crystal, space group, case, method, remark, result, measured
monoclinic FeZrBr6, C2/m, "S substitutional on Br (site 2 of 2), 1 in 24", DD-r²SCANH, "doubtful: the run may have ended in a false, metastable or unconverged electronic or spin state", maximum local spin moment 3.719 μ_B, -
rhombohedral Ti4CrCN4, R3m, "Hf substitutional on Ti (site 2 of 4), 1 in 16", r2SCAN, -, electronic DOS in a window of about ±0.4 eV centered on the Fermi energy 0.319 states/eV per atom; spin polarization P close to the Fermi level -2.39 %; cell spin magnetic moment 10.39 μ_B; maximum local spin moment 2.458 μ_B, -
Cr2AgS4, C2/m, -, PET-OMat-S (machine-learned potential), -, mean atomic volume 18.5 Å3/atom, -
triclinic SnSi4CGe4, P1, -, PET-MAD-S 1.6 (machine-learned potential), -, aggregate compressional wave velocity V_P 6.098 km/s; polycrystalline transverse sound velocity 3.630 km/s; Debye temperature from elastic constants 443.1 K, -
orthorhombic indium orthovanadate, -, "Ir substitutional on In, 1 in 6", HSE06, -, lattice parameter a 5.685 angstrom; lattice constant b 8.554 angstrom; unit-cell parameter c 6.594 angstrom; average nearest-neighbor distance at the 6-coordinate dopant site 2.032 angstrom; per-atom volume change ΔV/V_0 -1.901 %, -
InAl2As2Sb, I-4m2, "(100) surface, 10.6 Å film", PBEsol, -, VBM depth below vacuum 4.89 eV, -
fergusonite lanthanum orthoniobate, C2/c, "S substitutional on O (site 2 of 2), 1 in 16", HSE06, doubtful: it includes the strain energy of another functional's geometry, substitution energy 3.52 eV, -
tetragonal SrRhSn, P4/nmm, -, r2SCAN, -, electronic DOS in a window of about ±0.2 eV centered on the Fermi energy 0.750 states/eV per atom, -
orthorhombic Ca2Au2Cu, Immm, -, r2SCAN, -, mean atomic volume 22.2 Å3/atom, -
(010)-oriented monoclinic molybdenum diarsenide surface, C2/m, 4.9 Å film, r2SCAN, -, calculated band gap 0.00 eV, "bulk MoAs2 (C2/m): band gap = 0 eV (a metal, no gap)"
Cd6ZnSTe6, P1, "Ga substituting for Cd (site 3 of 6), 1 in 12", LDA, doubtful: it includes the strain energy of another functional's geometry, substitution energy 0.83 eV, -
rhombohedral Mg8N4H3F, R-3m, -, r2SCAN, -, median of the optical transition energies 6.647 eV, -
(100)-oriented orthorhombic NbPt2 surface, Immm, 5.6 Å film, r²SCAN+SOC, -, workfunction 4.70 eV, -
monoclinic RbBeI3, C2/m, "Br substitutional on I (3-fold site), 1 in 18", HSE06, -, lattice parameter a 12.89 angstrom; lattice constant b 10.20 angstrom; unit-cell parameter c 6.289 angstrom; average nearest-neighbor distance at the 2-coordinate dopant site 2.220 angstrom; per-atom volume change ΔV/V_0 -0.747 %, -
(110)-oriented orthorhombic ScPt2Si surface, Cmcm, 10.3 Å film, r2SCAN, -, electronic DOS in a window of about ±0.2 eV centered on the Fermi energy 0.367 states/eV per atom, -
(010)-oriented monoclinic BaAgBiTe3 surface, P21/m, 4.5 Å film, HSE06, -, calculated band gap 1.93 eV, -
tetragonal TiPtNiZn, I-4m2, "Ta substitutional on Ti, 1 in 8", vdW-DF3-opt1, doubtful: it includes the strain energy of another functional's geometry, substitution energy 1.09 eV, -
Mg2Pt3Ga2, R-3m, "neutral C interstitial, 28-atom cell", r²SCAN+rVV10+SOC, -, electronic DOS in a window of about ±0.4 eV centered on the Fermi energy 0.281 states/eV per atom, -
monoclinic PdGeSe4, P2/m, "atomically thin sheet, 1 layer", HSE06+D3(BJ), -, CBM depth below vacuum 5.12 eV, -
L10 NiPt, P4/mmm, "Cd substituting for Pt, 25% Cd", PBEsol+DMFT, -, largest persistent d-electron local moment in the paramagnet 0.298 μ_B; instantaneous d-shell moment (maximum over sites) 1.033 μ_B, -
(11-20)-oriented rhombohedral BaHfP2 surface, R-3m, 9.7 Å film, LDA, -, workfunction 3.56 eV, -
EuAl3B4O12, R32, "F substituting for O (site 2 of 3), 1 in 24", HISS, doubtful: the cell's symmetry or starting geometry may have kept it from a lower structure, maximum local spin moment 6.400 μ_B, -
Y3CuAl3, P-1, "Si substituting for Al (next to 2 Al), 1 in 12", r2SCAN, -, substitution energy -1.08 eV, -
trigonal BaPtBiO6, P312, "neutral native Pt interstitial, 27-atom cell", HSE03+SOC, -, electronic DOS in a window of about ±0.4 eV centered on the Fermi energy 0.252 states/eV per atom, -
(11-20)-oriented trigonal TaWMo2P4 surface, P3m1, 6.4 Å film, PBEsol, -, electronic DOS in a window of about ±0.2 eV centered on the Fermi energy 0.843 states/eV per atom, -
rhombohedral ordered LaCsSe0.75S0.25Te, R3m, -, r²SCAN+D4, -, ΔE_f -1.93 eV atom⁻¹, -
Sn3PtS8, R-3m, "sheet, 1 layer", rev-vdW-DF2, -, ΔE_f -0.45 eV atom⁻¹, -
(100)-oriented tetragonal Mg5Au3 surface, I4/mcm, 10.6 Å film, HSE06, -, calculated band gap 0.00 eV, -
Ag2Cr2SnS6, C2/m, "(110) surface, 10.3 Å film", r2SCAN, -, CBM depth below vacuum 4.95 eV, -
K2FeGeTe4, I-42m, -, LDA, -, maximum local spin moment 3.100 μ_B, -
tetragonal V2CrCo, P4/mmm, -, PBEsol, -, mean atomic volume 11.7 Å3/atom, -
(100)-oriented tetragonal NaBGeO4 surface, I-4, 12.1 Å film, mBEEF, -, calculated smallest valence-to-conduction band gap at the same k-point 2.666 eV, -